[r2SCAN meta-GGA] InGaZnO4 in a low-density amorphous state at 4.75 g/cm³, Zn atom (bonded to 4 O; 1.66 Å from the defect) at an O vacancy (charge +2; the missing O was bonded to 1 In, 1 Ga and 1 Zn; nearest metals Zn at 1.7 Å, In at 2.3 Å, Ga at 2.3 Å, Ga at 3.3 Å and Zn at 3.5 Å) (remark: such values missed their lab check; a learned potential made the glass): ⁶⁷Zn quadrupolar coupling constant C_Q = -24.4 MHz, quadrupolar asymmetry = 0.44